Computed values

GGA-PBE run on LiNiAl₂ in Fm3̄m, under 4 GPa finished: lowest optical phonon at the zone centre (negative if imaginary) = 229.6 cm⁻¹
PET-OMat-S (machine-learned potential) run on W₃MoO₁₂ in Pmm2 finished: lowest optical phonon at the zone centre (negative if imaginary) = -82.88 cm⁻¹
PET-MAD-S 1.6 (machine-learned potential) run on CdHgSeTe in R3m, +3% equibiaxial strain in (0001) finished: lowest optical phonon at the zone centre (negative if imaginary) = 21.94 cm⁻¹
r²SCAN run on WC-type ZrS in P-6m2 finished: lowest optical phonon at the zone centre (negative if imaginary) = 305.1 cm⁻¹